amorphous HfO2 with 6.7 F per nm², ligand transfer F* + BBr3 → Br* + BFBr2, which hands Br to a top Hf atom (originally bonded to 5 F and 1 O), 1.19 nm² cell
functional: r2SCAN+rVV10
remark: one patch of a glass that a learned potential made; the surface is metastable, as it has a lower form
new Br–Hf bond length in the product: 2.51 Å